Simulation summary

Formula; Space group; Functional; Remark; Enthalpy of formation [eV/atom]
MgTa2C; R3m, no. 160; MACE-MPA-0 (machine-learned potential); -; -0.30
HfNbAg; P4/nmm, no. 129; optB88-vdW; -; -0.10
Pd5SnSi; P4/mmm; PBEsol; -; -0.65
KNa4CuO2Se; P4/mmm, no. 123; mBEEF; -; -1.26
SrMgLa2; Fm-3m, no. 225; r2SCAN+SOC; -; 0.09
Fe5Co3; R32, no. 155; PBEsol; -; 0.06
Sn5Ge2Pb3; Imm2; BEEF-vdW; -; 0.14
Ag2CdGeS2Se2; Fmm2, no. 42; r2SCAN; -; -0.41
BaAg2GaGe; I4mm, no. 107; MS0; -; -0.39
LaScMo10; I4/mmm, no. 139; SOGGA; -; 0.16
KGeP; P3m1, no. 156; MS2; -; -0.32
CaHfAu2; P4/mmm; PBEsol; -; -0.60
MgGe3S2Se2; R-3m, no. 166; PBEsol; -; -0.53
ZrPd6Pt2; Immm; r2SCAN+SOC; -; -0.47
Ba4TeSI2; P2/m, no. 10; r2SCAN; -; -1.99
Sr3CaH8; I4/mmm, no. 139; SOGGA; -; -0.51
Li2RaSiSe4; I-42m, no. 121; r2SCAN+SOC; -; -1.39
Zr5TiN6; P-3m1, no. 164; PBEsol; -; -1.91
AuP; Imma, no. 74; RPA@r2SCAN; doubtful: it includes the strain energy of another functional's geometry; -0.04
Ge5S2Se2Te; R3m; PBEsol; doubtful: it relaxed to a cell whose proportions differ from the given one's by over 8%; -0.22
HfZr2S6; C2/m, no. 12; r2SCAN; -; -1.77
ScRhCuAl; F-43m; PBEsol; -; -0.68
SnPbSi2O8; Cmmm, no. 65; r2SCAN+rVV10; -; -2.04
Rb3I2Cl; Cmcm, no. 63; PBEsol; -; -1.72
Mg2SrWO6; C2/m, no. 12; PBEsol; -; -2.57
ZrIrSi; Pnma, no. 62; r2SCAN; -; -1.21
CaPdIn5; P4/mmm, no. 123; PET-OMat-S (machine-learned potential); -; -0.38
Na3LiH4Te4; P1, no. 1; LDA; doubtful: it includes the strain energy of another functional's geometry; -0.39
LaHfGe; P4/nmm, no. 129; PBEsol; -; -0.62
Li2CdSiSeTe3; Cm, no. 8; r2SCAN; -; -0.71
RbLiTe; P-6m2, no. 187; AM05; -; -0.97
Y3Ru2Pt; P4/mmm; r2SCAN; -; -0.69